pyrochlore indium germanate, +1% biaxial strain in the (110) plane, other dimensions held by DFT (PBE) -> CBM effective mass 0.15 m0
ordered GaSe0.25S0.75, nanosheet by DFT-LDA -> CBM effective mass 0.20 m0
PbFCl-type SrFCl by DFT (PBEsol) -> CBM effective mass 0.54 m0
orthorhombic CsFeS2 in Immm, +1% uniaxial strain along [010] by DFT (PBE) (remark: doubtful: it relaxed to a cell whose proportions differ from the given one's by over 8%) -> CBM effective mass 3.20 m0
Ge2Y2Te5 in P-3m1, -0.5% uniaxial strain along [1-100] by GLLB-SC -> CBM effective mass 0.46 m0
orthorhombic K2SbNbO6 in Pmm2, -2% biaxial strain in the (100) plane by DFT-LDA -> CBM effective mass 0.24 m0
rhombohedral CuAsF4 in R-3m, on the lattice of CuSbF4 by r2SCAN meta-GGA -> CBM effective mass 1.36 m0
MgZnSiO4 in I212121 by PBEsol+D3 -> CBM effective mass 0.37 m0
WMoS4 in P-6m2, +1.5% biaxial strain in the (0001) plane by GFN1-xTB (tight binding) (remark: doubtful: it relaxed to a cell whose proportions differ from the given one's by over 8%) -> CBM effective mass 0.80 m0
wurtzite aluminum phosphide by GLLB-SC -> CBM effective mass 0.34 m0
MgZnSe2 in Cm, -0.8% biaxial strain in the (100) plane by LAK -> CBM effective mass 0.20 m0
trigonal Cd2HgS3 in P3m1, +2% biaxial strain in the (0001) plane, other dimensions held by DFT (PBE) (remark: doubtful: the gap is so narrow that the bands may be inverted) -> CBM effective mass 0.04 m0
HfZrS4 in Pc, on the lattice of HfTiS4 by DFT (PBE) -> CBM effective mass 0.58 m0
rhombohedral Lu4Ti3O12 in R-3, -3% biaxial strain in the (0001) plane, other dimensions held by optB88-vdW (remark: doubtful) -> CBM effective mass 1.57 m0
tetragonal CaAlGaSe4 in I-4 by r2SCAN meta-GGA -> CBM effective mass 0.32 m0
tetragonal Sc2TaVO8 in I-4, -1% biaxial strain in the (001) plane by r2SCAN meta-GGA -> CBM effective mass 3.37 m0
cubic perovskite lead titanate by DFT (PBEsol) (remark: doubtful) -> CBM effective mass 0.67 m0
ilmenite potassium metaantimonate, +6.75% shear strain between [0001] and [11-20] by r2SCAN meta-GGA -> CBM effective mass 0.45 m0
brizziite (sodium antimonate), +0.5% biaxial strain in the (0001) plane by DFT (PBEsol) -> CBM effective mass 0.38 m0
trigonal CaZn5O6 in P31m by DFT (PBE) -> CBM effective mass 0.21 m0
monoclinic ordered NaCl0.6I0.4 in C2/m, +1% biaxial strain in the (001) plane, other dimensions held by DFT (PBE) -> CBM effective mass 0.35 m0
rhombohedral GaAlPSb in R3m by r2SCAN meta-GGA -> CBM effective mass 0.31 m0
ScHS2 in Cmc21 by DFT-LDA -> CBM effective mass 0.65 m0
TaNbSe2S2I4, nanosheet, +0.75% uniaxial strain in its plane, at right angles to a shortest lattice vector by DFT (PBEsol) (remark: doubtful) -> CBM effective mass 0.96 m0